First-principles data

1. m-HfO2, Sn_Hf-Li_i, spin magnetic moments of 0 and 1 μB in charge states +1 and 0, respectively: HISS (remark: one charge is never the lowest (negative U); such values missed their lab check) structural relaxation energy of the q = +1 state from the atomic positions of the q = 0 state 1.58 eV, dimensionless Huang–Rhys coupling constant S for the defect relaxing in charge state +1 from its charge 0 geometry 31, effective vibrational energy ħΩ of the charge +1 state along the +1/0 configuration coordinate 46 meV, effective vibrational energy ħΩ of the charge 0 state along the +1/0 configuration coordinate 41 meV
2. cubic In2O3, Zn_In-V_In, first In site 6-coordinate by O, mean 2.18 Å, second In site 6-coordinate by O, mean 2.19 Å, spin-only moments 2 μB (charge 0) and 1 μB (charge -1): DD-r2SCAN (remark: from an extrapolated curve; such values missed their lab check) structural relaxation energy of the q = -1 state from the atomic positions of the q = 0 state 1.90 eV, dimensionless Huang–Rhys coupling constant S for the defect relaxing in charge state -1 from its charge 0 geometry 59
3. β-Si3N4 (space group P63/m), Si on N's site next to interstitial H, on the N site with 3 Si neighbours at a mean 1.74 Å, net spin 0 μB at charge +2 and 1 μB at charge +1, in a metastable form at charge +2: HSE06 hybrid DFT (remark: one charge is never the lowest (negative U); the pair isn't bound at some charges; such values missed their lab check) structural relaxation energy of the q = +2 state from the atomic positions of the q = +1 state 1.41 eV, dimensionless Huang–Rhys coupling constant S for the defect relaxing in charge state +2 from its charge +1 geometry 30, effective vibrational energy ħΩ of the charge +2 state along the +2/+1 configuration coordinate 42 meV, structural relaxation energy of the q = +1 state from the atomic positions of the q = +2 state 1.70 eV, dimensionless Huang–Rhys coupling constant S for the defect relaxing in charge state +1 from its charge +2 geometry 40, effective vibrational energy ħΩ of the charge +1 state along the +2/+1 configuration coordinate 39 meV
4. AlN, Be_Al, spin magnetic moments of 1 and 0 μB in charge states 0 and -1, respectively: r2SCAN meta-GGA (remark: from an extrapolated curve; such values missed their lab check) structural relaxation energy of the q = 0 state from the atomic positions of the q = -1 state 0.82 eV, dimensionless Huang–Rhys coupling constant S for the defect relaxing in charge state 0 from its charge -1 geometry 16
5. HfZrO4 (space group Pc), vacancy of O next to a vacancy of O, on the O site with 2 Hf + 1 Zr neighbours at a mean 2.11 Å and the O site with 2 Hf + 2 Zr neighbours at a mean 2.19 Å, net spin 0 μB at charge -2 and 1 μB at charge -3: r2SCAN meta-GGA (remark: one charge is never the lowest (negative U); one charge would lose its carrier to a band; such values missed their lab check) structural relaxation energy of the q = -2 state from the atomic positions of the q = -3 state 0.81 eV, dimensionless Huang–Rhys coupling constant S for the defect relaxing in charge state -2 from its charge -3 geometry 23, effective vibrational energy ħΩ of the charge -2 state along the -2/-3 configuration coordinate 27 meV, effective vibrational energy ħΩ of the charge -3 state along the -2/-3 configuration coordinate 26 meV
6. Si, Pt_Si-Li_i, spin magnetic moments of 0 and 1 μB in charge states +1 and 0, respectively: HISS (remark: the spin is unsure; such values missed their lab check) structural relaxation energy of the q = +1 state from the atomic positions of the q = 0 state 0.12 eV, dimensionless Huang–Rhys coupling constant S for the defect relaxing in charge state +1 from its charge 0 geometry 5.8, effective vibrational energy ħΩ of the charge +1 state along the +1/0 configuration coordinate 20 meV, structural relaxation energy of the q = 0 state from the atomic positions of the q = +1 state 0.11 eV, dimensionless Huang–Rhys coupling constant S for the defect relaxing in charge state 0 from its charge +1 geometry 5.7, effective vibrational energy ħΩ of the charge 0 state along the +1/0 configuration coordinate 20 meV
7. anatase TiO2, Co_Ti, spin magnetic moments of 3 and 4 μB in charge states 0 and -1, respectively, metastable in charge state 0: DD-r2SCAN (remark: the same atoms are lower as another defect; a lower electronic state was found; such values missed their lab check) structural relaxation energy of the q = 0 state from the atomic positions of the q = -1 state 0.95 eV, dimensionless Huang–Rhys coupling constant S for the defect relaxing in charge state 0 from its charge -1 geometry 20, effective vibrational energy ħΩ of the charge 0 state along the 0/-1 configuration coordinate 41 meV, structural relaxation energy of the q = -1 state from the atomic positions of the q = 0 state 1.09 eV, dimensionless Huang–Rhys coupling constant S for the defect relaxing in charge state -1 from its charge 0 geometry 33, effective vibrational energy ħΩ of the charge -1 state along the 0/-1 configuration coordinate 28 meV
8. m-ZrO2, N_i, spin magnetic moments of 0 and 1 μB in charge states +1 and 0, respectively, metastable in charge state +1: HISS (remark: a lower electronic state was found; one charge is never the lowest (negative U); such values missed their lab check) structural relaxation energy of the q = +1 state from the atomic positions of the q = 0 state 2.36 eV
9. theta-Al2O3, V_Al, Al site surrounded by 4 O atoms averaging 1.77 Å away, m_tot(q = -1) = 2 μB, m_tot(q = -2) = 1 μB, q = -1 not in its ground-state configuration: HSE06 hybrid DFT (remark: such values missed their lab check) structural relaxation energy of the q = -1 state from the atomic positions of the q = -2 state 1.13 eV, dimensionless Huang–Rhys coupling constant S for the defect relaxing in charge state -1 from its charge -2 geometry 16, effective vibrational energy ħΩ of the charge -1 state along the -1/-2 configuration coordinate 60 meV, structural relaxation energy of the q = -2 state from the atomic positions of the q = -1 state 1.52 eV, dimensionless Huang–Rhys coupling constant S for the defect relaxing in charge state -2 from its charge -1 geometry 21, effective vibrational energy ħΩ of the charge -2 state along the -1/-2 configuration coordinate 67 meV
10. InGaZnO4 (space group P2/m), Sn_In-W_In, cation-ordered, two In sites, one 6-fold O-coordinated at a mean 2.19 Å, the other 6-fold O-coordinated at a mean 2.19 Å, total moment 1 μB (charge +3) and 2 μB (charge +2), metastable at charge +2: DD-r2SCAN (remark: the pair isn't bound at some charges; such values missed their lab check) structural relaxation energy of the q = +3 state from the atomic positions of the q = +2 state 1.10 eV, dimensionless Huang–Rhys coupling constant S for the defect relaxing in charge state +3 from its charge +2 geometry 23, effective vibrational energy ħΩ of the charge +3 state along the +3/+2 configuration coordinate 43 meV, structural relaxation energy of the q = +2 state from the atomic positions of the q = +3 state 1.09 eV, dimensionless Huang–Rhys coupling constant S for the defect relaxing in charge state +2 from its charge +3 geometry 24, effective vibrational energy ħΩ of the charge +2 state along the +3/+2 configuration coordinate 41 meV
11. zinc-blende Si0.5Ge0.5 (space group F-43m), V_Ge-V_Ge, ordered alloy, total magnetic moment 0 μB for q = 0 and 1 μB for q = -1: DD-r2SCAN (remark: the same atoms are lower as another defect; the spin is unsure; may be a broken-symmetry spin state; such values missed their lab check) structural relaxation energy of the q = 0 state from the atomic positions of the q = -1 state 0.16 eV, dimensionless Huang–Rhys coupling constant S for the defect relaxing in charge state 0 from its charge -1 geometry 9.6, effective vibrational energy ħΩ of the charge 0 state along the 0/-1 configuration coordinate 17 meV, structural relaxation energy of the q = -1 state from the atomic positions of the q = 0 state 0.21 eV, dimensionless Huang–Rhys coupling constant S for the defect relaxing in charge state -1 from its charge 0 geometry 11, effective vibrational energy ħΩ of the charge -1 state along the 0/-1 configuration coordinate 19 meV
12. hexagonal La2O3, Sn_La, spin magnetic moments of 0 and 1 μB in charge states +1 and 0, respectively, metastable in charge state +1: r2SCAN meta-GGA (remark: one charge is never the lowest (negative U); such values missed their lab check) structural relaxation energy of the q = +1 state from the atomic positions of the q = 0 state 1.13 eV, dimensionless Huang–Rhys coupling constant S for the defect relaxing in charge state +1 from its charge 0 geometry 37, effective vibrational energy ħΩ of the charge +1 state along the +1/0 configuration coordinate 25 meV, structural relaxation energy of the q = 0 state from the atomic positions of the q = +1 state 1.30 eV, dimensionless Huang–Rhys coupling constant S for the defect relaxing in charge state 0 from its charge +1 geometry 41, effective vibrational energy ħΩ of the charge 0 state along the +1/0 configuration coordinate 27 meV
13. 3C-SiC, Mg_Si, spin magnetic moments of 2 and 1 μB in charge states 0 and -1, respectively: HISS (remark: such values missed their lab check) structural relaxation energy of the q = 0 state from the atomic positions of the q = -1 state 0.42 eV, dimensionless Huang–Rhys coupling constant S for the defect relaxing in charge state 0 from its charge -1 geometry 6.0, effective vibrational energy ħΩ of the charge 0 state along the 0/-1 configuration coordinate 64 meV, structural relaxation energy of the q = -1 state from the atomic positions of the q = 0 state 0.46 eV, dimensionless Huang–Rhys coupling constant S for the defect relaxing in charge state -1 from its charge 0 geometry 6.2, effective vibrational energy ħΩ of the charge -1 state along the 0/-1 configuration coordinate 69 meV